Q: What does r²SCAN with spin-orbit coupling give for MgAgAs-type SnNiHf (temperature: 300, doping: 20)?
A: The conductivity effective mass at an electron concentration of 10²⁰ cm⁻³ and 300 K is 0.56 m₀, the (S²σ)_max for electron doping (CRTA, τ = 10 fs, T = 300 K) is 14.7 μW/(cm K²), the n-type PF_max (best axis, 300 K, τ = 10 fs) is 14.7 μW/(cm K²), the p-type conductivity mass at 300 K and a doping level of 10²⁰ cm⁻³ is 0.92 m₀, the power factor S²σ at optimal hole doping at 300 K for a relaxation time of 10 fs is 15.6 μW/(cm K²) and the p-type PF_max (best axis, 300 K, τ = 10 fs) is 15.6 μW/(cm K²).

Task: estimate the r²SCAN with spin-orbit coupling result for Au2OsSc8 (C2/m) (temperature: 300, doping: 20).
Answer: conductivity effective mass at an electron concentration of 10²⁰ cm⁻³ and 300 K 0.59 m₀ and p-type conductivity mass at 300 K and a doping level of 10²⁰ cm⁻³ 0.44 m₀